At the r2SCAN meta-GGA level, a hole trapped by its own lattice distortion in AgCuGa2O4 [P-6m2] (remark: no self-trapped carrier was found) shows a polaron self-trapping energy of 0.00 eV. According to r²SCAN with HSE06 band edges, an In vacancy in AgZn2InS4 [I-42m] (remark: further charges may be stable) has a (-1/-2) CTL above the VBM of 1.38 eV, a (-1/-2) CTL below the CBM of 0.79 eV, a (-2/-3) CTL above the VBM of 1.83 eV and a (-2/-3) CTL below the CBM of 0.34 eV. At the HSE06 hybrid DFT level, the (1 0 0) surface of HgCd2S3 [Cmc21] (outermost layer HgS, subsurface CdS, from the bulk band edges) shows an electron affinity of 4.3 eV. According to r2SCAN meta-GGA, a random alloy of DyCo0.75Ru0.25Si [Pnma] has a mixing energy per atom (ΔE_mix) of 5.3 meV per atom, an interaction parameter Ω of 0.084 eV per shared site, a density of 8.57 g/cm^3 and a (V − V_Vegard)/V_Vegard of 0.0 %. According to r2SCAN meta-GGA, the (1 1 1) surface of Ti2Co6B [Fm-3m] (outermost layer TiCo3, subsurface B) has a local magnetic moment of the topmost Co atoms of 1.28 Bohr magnetons and a local magnetic moment of the topmost Ti atoms of 0.78 Bohr magnetons. According to r2SCAN meta-GGA, the (0 0 1) surface of monoclinic Sr2CdWO6 (outermost layer a half layer of Sr, subsurface O) has an onset of empty surface states below the bulk CB edge of 0.43 eV and a mean tensile surface stress (τ_11 + τ_22)/2 of 0.5 N/m. According to r²SCAN+U, the (10-10) surface of Mn4B2S6O25 [P-3] (outermost layer O, subsurface O and, on the other side, outermost layer 2 O, subsurface O) has a surface energy γ̄ (mean of top and bottom surfaces) of 0.61 J/m^2, an occupied surface-state energy relative to the VBM of 0.53 eV, an onset of empty surface states below the bulk CB edge of 0.87 eV and an isotropic part of the mean tensile surface stress of 0.2 N/m. According to r2SCAN meta-GGA, the (112) surface of LiBiF4 [I41/a] (ending in F over 2 F) has an occupied surface-state energy relative to the VBM of 0.12 eV, an onset of empty surface states below the bulk CB edge of 0.27 eV and a mean tensile surface stress (τ_11 + τ_22)/2 of 0.6 N/m. At the r²SCAN+U level, the (1 1 -1) surface of SrVO3 [P21/m] (outermost layer O, subsurface 2 O) shows a change in distance of the outermost O atoms from the slab midplane on relaxation of -0.19 Å. At the r²SCAN with HSE06 band edges level, S on the Te site in CuAlTeS [Cc] shows a spectral width of the emission at T = 300 K (h⁺ capture, initial q = -2) of 0.33 eV. According to r2SCAN meta-GGA, the (0 0 1) surface of GdCoSi [P4/nmm] (outermost layer Gd, subsurface Si) has a workfunction of 2.8 eV. At the HSE06 hybrid DFT level, a native S interstitial in Sr3Te2S [I4/mmm] (remark: further charges may be stable) shows a (0/-2) CTL above the VBM of 2.12 eV and a (0/-2) CTL below the CBM of 0.38 eV.